First-principles data

r2SCAN run on reidite-type hafnium silicate, H in an interstitial position finished: H binding energy (one added atom) = -3.54 eV, effective volume of one added hydrogen atom = 2.6 Å³, M_tot(host cell + one H atom) − M_tot(host cell) = 1 μB
vdW-DF-cx run on BaCuGe (space group P213) finished: volume per atom = 24.5 Å³/atom
r2SCAN, with faces that a learned potential relaxed and DFT didn't run on Li4FeCoN2 (space group P-3m1) finished: formation energy of a 5 nm nanoparticle from MLIP-relaxed slabs (no DFT relaxation) = -0.303 eV atom⁻¹
r2SCAN run on HfRe2 (space group P63/mmc), Cu in dilute solid solution finished: solution energy of Cu = 0.05 eV, Cu solution enthalpy at saturation = 0.29 eV, volume change per Cu solute atom = -3.4 Å³, solution enthalpy difference (at saturation minus from the element) = 0.23 eV
r2SCAN run on Sm5Pt2Bi (space group I4/mcm), (001) facet finished: electron work function = 3.62 eV
r2SCAN+rVV10 run on CaMgAl2Te2S3 (space group P3m1) finished: ΔHf = -1.34 eV atom⁻¹
r2SCAN run on YCoSi (space group P4/nmm) finished: ΔHf = -0.70 eV atom⁻¹
r2SCAN run on Na3AgAl4O8 (space group P-4) finished: self-trapping energy EST of a hole = 0.88 eV, single-particle level of the hole polaron measured from the VBM = 1.99 eV